HSE06 predicts that a neutral Te vacancy (next to 1 Cd and 3 Mg) in Mg2Cd3Se3Te2 (Cm) (30-atom cell, from the pure elements) (remark: doubtful: it includes the strain energy of another functional's geometry) has a formation enthalpy of 3.32 eV. PET-OMAD-S (machine-learned potential) predicts that a tellurium substitutional on selenium (TeSe) in Ag2BaS2Se2Sn (C2) (on 1 of 8 sublattice sites) has a ΔE_sub of 0.55 eV. r2SCAN+SOC gives the (101) surface plane of niobium sulfide (Nb5S4) (I4/m) (9.3 Å thick film) a workfunction of 3.67 eV. r2SCAN predicts that the (100) surface of Sc3Ir2Ga4 (C2/m) (8.5 Å film) has a workfunction of 4.15 eV. sX-LDA predicts that the (110) surface plane of rubidium telluride (Rb2Te5) (C2/m) (6.7 Å thick film) has an ionisation energy of 4.20 eV. r2SCAN gives a bromine substitutional on tellurium (BrTe) (site 3 of 4) in a sheet of Hf5Se6Te4 (on 1 of 8 sublattice sites) a workfunction of 4.71 eV. PBEsol+D3 gives indium gallium telluride (InGa2Te3) (Cm) an electron effective mass m* of 0.15 m₀. MACE-MPA-0+D3(BJ) (machine-learned potential) gives magnesium mercury zinc telluride (MgHg3ZnTe5) (R3m) a c44 of 11.67 GPa, a polycrystalline Poisson's ratio ν (Hill average) of 0.350, a longitudinal sound speed in the polycrystalline material of 3.006 km/s, a polycrystalline transverse sound velocity of 1.442 km/s and a Debye temperature from elastic wave velocities of 149.8 K. r2SCAN predicts that a rhenium substitutional on molybdenum (ReMo) (6-fold site) in C2Mo3Si (P63/mmc) (on 1 of 24 sublattice sites) has a unit-cell parameter a of 3.090 Å, a cell parameter along the c axis of 17.34 Å, an avg. dopant–NN distance (6 neighbors) of 2.181 Å and a per-atom volume change ΔV/V0 of -0.090 %. r2SCAN gives the Co-Ir-In compound CoIrIn4 (I422) an electronic DOS in a window of about ±0.4 eV centered on the Fermi energy of 0.533 states/eV per atom. HSE06 predicts that the (111) surface plane of K-Pt compound K2Pt (Fm-3m) (8.6 Å thick film) has a ⟨dNN⟩ of 3.301 Å, a vertical distance between the film's topmost and bottommost nuclei of 6.561 Å and a minimum interatomic distance of 3.297 Å. LDA predicts that a molybdenum substitutional on rhenium (MoRe) in rhenium dioxytrifluoride (ReO2F3) (P21/c) (on 1 of 8 sublattice sites) has a calculated largest spacing between adjacent energy levels near the Fermi level of 2.942 eV and a calculated HOMO-LUMO gap of 0.563 eV. WC gives a tin substitutional on indium (SnIn) (site 4 of 6) in gold silver indium antimonide (Au5Ag2In6Sb2) (P1) (on 1 of 12 sublattice sites) an electronic DOS in a window of about ±0.4 eV centered on the Fermi energy of 0.326 states/eV per atom. PBEsol predicts that the (110) surface of Zr4CN3 (P4/mmm) (6.9 Å film) has a calculated energy band gap of 0.00 eV. PBEsol predicts that the (0001) surface plane of Ni-Sn compound NiSn3 (P63/m) (4.0 Å thick film) has an E_surf of 0.70 J m⁻². r2SCAN+D3(BJ) gives CaRhAsF (P4/nmm) an electronic DOS in a window of about ±0.2 eV centered on the Fermi energy of 0.448 states/eV per atom. r2SCAN+SOC gives PSZr(100) (P4/nmm) (8.9 Å thick film) an electronic DOS in a window of about ±0.2 eV centered on the Fermi energy of 0.511 states/eV per atom. PET-OMat-S (machine-learned potential) predicts that a bismuth substitutional on calcium (BiCa) in strontium calcium arsenide (SrCa2As2) (P-3m1) (on 1 of 12 sublattice sites) has a ΔE_sub of 2.26 eV. PBEsol predicts that ZrTiCu (P4/nmm) has an electronic DOS in a window of about ±0.4 eV centered on the Fermi energy of 0.925 states/eV per atom, a GH of 42.45 GPa, a modulus of elasticity (Hill average) of 114.0 GPa, a c11 of 150.6 GPa, a c12 of 106.9 GPa and a c13 of 92.07 GPa. HSE06 gives the (100) surface plane of Zr-Mn-Pt compound ZrMnPt2 (I-4m2) (5.9 Å thick film) (remark: doubtful: it includes the strain energy of another functional's geometry) an E_surf of 2.21 J m⁻². LDA predicts that a 2D sheet of gray arsenic (4 layers thick) has a workfunction of 4.70 eV. In the lab, As (R-3m) shows a work function of 3.75 eV (photoelectric). r2SCAN+rVV10 predicts that Zr substituting for Ti (3-fold site) in Hf2Ti3N4 (P-3m1) (1 in 12) has a ΔE_sub of 0.25 eV. MS0 predicts that the (001) surface plane of magnesium lead sulfide (MgPb6S7) (C2/m) (9.1 Å thick film) (remark: doubtful: it includes the strain energy of another functional's geometry) has an E_surf of 0.22 J m⁻². r2SCAN+SOC gives ruthenium iridium silicide (Ru2IrSi3) (P4/mmm) a formation energy of -0.49 eV atom⁻¹.